Calculated properties

formula & space group & system & method & Bader charge on Br for defect charge state q = +1 [e] \\
\hline
Zn$_4$SeS$_3$ & P$\bar{4}$3m & bromine dopant on a sulfur site, alloy with ordered site occupancies & r²SCAN & -0.57 \\